LaLu5IrTe2 (Amm2, #38) by DFT-PBEsol (remark: doubtful: the cell and its end members may not have kept one structure) → mixing enthalpy with respect to P-62m La6IrTe2 and P-62m Lu6IrTe2 56.33 meV/atom